DFT results

Q: What does PBE give for BeCl2 (space group P3121)?
A: The electron effective mass m* is 0.45 m_0.

Task: estimate the PBEsol result for zinc-blende gallium phosphide (space group F-43m) (+0.5% isotropic strain within the (001) plane).
Answer: electron effective mass m* 0.33 m_0
When unstrained GaP (zincblende, F-43m) is measured, the electron mass is 0.35 m_e (X minimum).

Q: What does PBE give for BeTe (beryllium telluride) (space group F-43m)?
A: The electron effective mass m* is 0.35 m_0.

Q: What does PBEsol give for B4SbP3 (space group P-43m)?
A: The electron effective mass m* is 0.29 m_0.

Task: estimate the PBE+D4 result for NaInO2 (sodium indate) (space group R-3m) (-0.75% strain applied along the [0001] axis).
Answer: electron effective mass m* 0.27 m_0

Q: What does PBEsol give for GaBAsSb (space group R3m)?
A: The electron effective mass m* is 0.29 m_0.

Q: What does GLLB-SC give for Bi2Mg2Ca (space group P-3m1) (under an applied pressure of 2 GPa)?
A: The electron effective mass m* is 0.31 m_0.

Q: What does WC give for LiF (space group Fm-3m)?
A: The electron effective mass m* is 0.89 m_0.

Q: What does AM05 give for tetragonal silicon disulfide (keeping the GeS2 lattice)?
A: The electron effective mass m* is 0.56 m_0.

Task: estimate the PBE result for c-boron arsenide (under an applied pressure of 5 GPa).
Answer: electron effective mass m* 0.29 m_0

Q: What does PBE give for GaAl3N4 (space group I-42m) (-4.5% biaxial strain in the (100) plane) (remark: doubtful)?
A: The electron effective mass m* is 0.39 m_0.

Task: estimate the PBE+D3(BJ)+SOC result for cubic CsGeBr3 (space group Pm-3m) (remark: doubtful: the gap is so narrow that the bands may be inverted).
Answer: electron effective mass m* 0.05 m_0

Q: What does revPBE give for HgZn2S3 (space group I-4m2)?
A: The electron effective mass m* is 0.13 m_0.

Task: estimate the r2SCAN result for MgO (space group Fm-3m).
Answer: electron effective mass m* 0.37 m_0

Q: What does GLLB-SC give for zinc-blende indium phosphide (space group F-43m) (-0.75% strain applied along the [001] axis)?
A: The electron effective mass m* is 0.08 m_0.
In the lab, unstrained InP (zincblende, F-43m) shows an electron mass of 0.08 m_e (298 K).

Q: What does WC give for K3Sb (potassium antimonide) (space group P6_3/mmc)?
A: The electron effective mass m* is 0.12 m_0.